Computed values

## YAg2In (Fm-3m), (110) surface, 4.9 Å film
MS-PBEl results
remark: doubtful: it includes the strain energy of another functional's geometry
specific surface energy: 0.96 J/m^2